DFT results

The reaction Si-N + H2S → Si-SH + H-N of one molecule with one Si-N bond in hydrogenated amorphous silicon carbonitride (SiCN:H) with 39% H (modelled as Si36N22C28H54) (at one 1.81 Å bond picked as typical, with the attacked Si bonded to 1 H, 1 N and 2 C, and the leaving N to 3 Si at angles of 109° and 123° to the bond) was studied in transition-state theory on r2SCAN+rVV10 (remark: not checked against measurements; the glass is a bond-switching model; no tunnelling or back reaction), where its base-10 logarithm of the ZPE-inclusive rate prefactor in s⁻¹ at 25 °C equals 12.2, its log10 of the first-order rate constant in s⁻¹ at 400 °C for a molecule adjacent to the bond equals 3.0, its base-10 logarithm of the ZPE-inclusive rate prefactor in s⁻¹ at 400 °C equals 11.6, its log10 of the first-order rate constant in s⁻¹ at 900 °C for a molecule adjacent to the bond equals 6.5 and its base-10 logarithm of the ZPE-inclusive rate prefactor in s⁻¹ at 900 °C equals 11.4.
The reaction Si-H + H2 → Si-H + H2 of one molecule with one Si-H bond in hydrogenated amorphous silicon nitride (SiN:H) with 20% H (modelled as Si44N62H26) (at one 1.48 Å bond picked for a low transition state, with the attacked Si bonded to 1 H and 3 N, and the leaving H to 1 Si) was studied in transition-state theory on r2SCAN+rVV10 (remark: not checked against measurements; the glass is a bond-switching model; other bonds change too; no tunnelling or back reaction), where its base-10 logarithm of the ZPE-inclusive rate prefactor in s⁻¹ at 900 °C equals 9.2.
The reaction Si-C + H2O → Si-OH + H-C of one molecule with one Si-C bond in hydrogenated amorphous silicon carbonitride (SiCN:H) with 21% H (modelled as Si46N32C26H28) (at one 1.92 Å bond picked for a low transition state, with the attacked Si bonded to 2 N and 2 C, and the leaving C to 1 H and 3 Si at angles of 84°, 111° and 113° to the bond) was studied in transition-state theory on r2SCAN+rVV10 (remark: not checked against measurements; the glass is a bond-switching model; other bonds change too; the highest of 2 saddles; rough, as the saddle's unstable mode wasn't resolved; a higher saddle may lie on the way; no tunnelling or back reaction), where its base-10 logarithm of the ZPE-inclusive rate prefactor in s⁻¹ at 25 °C equals 13.2, its base-10 logarithm of the ZPE-inclusive rate prefactor in s⁻¹ at 400 °C equals 13.0 and its base-10 logarithm of the ZPE-inclusive rate prefactor in s⁻¹ at 900 °C equals 13.0.
Within transition-state theory on r2SCAN+rVV10, the reaction Si-C + NH3 → Si-NH2 + H-C of one molecule with one Si-C bond in bridged organosilica glass (SiCOH) with 25% CH$_2$ and 75% O bridges (simulated as Si$_{32}$C$_{16}$O$_{48}$H$_{32}$) (at one 1.84 Å bond picked for a low product, with the attacked Si bonded to 3 O and 1 C, and the leaving C to 2 H and 2 Si at angles of 106°, 111° and 117° to the bond) (remark: not checked against measurements; the glass is a bond-switching model; no tunnelling or back reaction) is found to have a base-10 logarithm of the ZPE-inclusive rate prefactor in s⁻¹ at 900 °C of 10.8.
Within transition-state theory on r2SCAN+rVV10, the reaction Si-O + H2 → Si-H + H-O of one molecule with one Si-O bond in low-k organosilicate glass (SiCOH) with a 2:3 CH3:Si ratio (Si$_{27}$C$_{18}$O$_{45}$H$_{54}$ supercell) (at one 1.64 Å bond picked as typical, with the attacked Si bonded to 3 O and 1 C, and the leaving O to 2 Si at an angle of 138° to the bond) (remark: not checked against measurements; the glass is a bond-switching model; no tunnelling or back reaction) is found to have a base-10 logarithm of the ZPE-inclusive rate prefactor in s⁻¹ at 25 °C of 10.3, a log10 of the first-order rate constant in s⁻¹ at 400 °C for a molecule adjacent to the bond of -10.6, a log₁₀ of the pseudo-first-order rate constant per bond in s⁻¹, in equilibrium with gas at 1 bar and 400 °C of -14.4, a base-10 logarithm of the ZPE-inclusive rate prefactor in s⁻¹ at 400 °C of 10.4, a log10 of the first-order rate constant in s⁻¹ at 900 °C for a molecule adjacent to the bond of -1.8 and a log₁₀ of the pseudo-first-order rate constant per bond in s⁻¹, in equilibrium with gas at 1 bar and 900 °C of -5.4.
The reaction Si-O + H2 → Si-H + H-O of one molecule with one Si-O bond in carbon-doped oxide (SiCOH) with one CH3 per Si (amorphous Si$_{22}$C$_{22}$O$_{33}$H$_{66}$ model) (at one 1.63 Å bond picked for a low transition state, with the attacked Si bonded to 3 O and 1 C, and the leaving O to 2 Si at an angle of 132° to the bond) was studied in transition-state theory on r2SCAN+rVV10 (remark: not checked against measurements; the glass is a bond-switching model; no tunnelling or back reaction), where its base-10 logarithm of the ZPE-inclusive rate prefactor in s⁻¹ at 25 °C equals 9.5, its log10 of the first-order rate constant in s⁻¹ at 400 °C for a molecule adjacent to the bond equals -9.6, its log₁₀ of the pseudo-first-order rate constant per bond in s⁻¹, in equilibrium with gas at 1 bar and 400 °C equals -12.0, its base-10 logarithm of the ZPE-inclusive rate prefactor in s⁻¹ at 400 °C equals 9.5, its log10 of the first-order rate constant in s⁻¹ at 900 °C for a molecule adjacent to the bond equals -1.6 and its log₁₀ of the pseudo-first-order rate constant per bond in s⁻¹, in equilibrium with gas at 1 bar and 900 °C equals -4.0.
Within transition-state theory on r2SCAN+rVV10, the reaction Si-C + HF → Si-F + H-C of one molecule with one Si-C bond in H-containing amorphous SiOCN (11 at.% H, simulated as Si$_{40}$O$_{40}$N$_{18}$C$_{10}$H$_{14}$) (at one 1.84 Å bond picked for a low transition state, with the attacked Si bonded to 2 O, 1 N and 1 C, and the leaving C to 4 Si at angles of 96°, 103° and 119° to the bond) (remark: not checked against measurements; the glass is a bond-switching model; other bonds change too; the highest of 2 saddles; the H passes by way of another atom; a higher saddle may lie on the way; no tunnelling or back reaction) is found to have a base-10 logarithm of the ZPE-inclusive rate prefactor in s⁻¹ at 900 °C of 11.5.
Within transition-state theory on r2SCAN+rVV10, the reaction Si-Si + HCl → Si-Cl + H-Si of one molecule with one Si-Si bond in amorphous Si$_{40}$C$_{44}$H$_{60}$ (SiC:H, [H] = 42 at.%) (at one 2.49 Å bond picked for a low product, with the attacked Si bonded to 1 H, 2 C and 1 Si, and the leaving Si to 3 C and 1 Si at angles of 98°, 107° and 135° to the bond) (remark: not checked against measurements; the glass is a bond-switching model; the highest of 3 saddles; no tunnelling or back reaction) is found to have a base-10 logarithm of the ZPE-inclusive rate prefactor in s⁻¹ at 25 °C of 14.1, a log10 of the first-order rate constant in s⁻¹ at 400 °C for a molecule adjacent to the bond of -0.7, a log₁₀ of the pseudo-first-order rate constant per bond in s⁻¹, in equilibrium with gas at 1 bar and 400 °C of -10.8, a base-10 logarithm of the ZPE-inclusive rate prefactor in s⁻¹ at 400 °C of 13.4, a log10 of the first-order rate constant in s⁻¹ at 900 °C for a molecule adjacent to the bond of 5.1 and a log₁₀ of the pseudo-first-order rate constant per bond in s⁻¹, in equilibrium with gas at 1 bar and 900 °C of -3.8.